r2SCAN+rVV10 run on hydroxylated α-Al2O3(0001) with a bridging OH density of 15.3 nm⁻², band of the O-H stretch of OH bonded to two Al (the lower in wavenumber of 2 such; one mode per cell) at the reacting site before the step O-H* + SiMe3Cl → O-SiMe3* + HCl, 1.4 nm² surface cell (remark: such values missed their lab check in r2SCAN+rVV10) finished: harmonic frequency = 3806 cm⁻¹, anharmonic wavenumber estimated from a Morse potential = 3619 cm⁻¹, harmonic frequency ω of the deuterated analog (D for H) = 2769 cm⁻¹